Calculated properties

According to DFT-r2SCAN, RbHo(SO4)2 in P-3, no. 147 has an energy of formation of -2.27 eV/atom.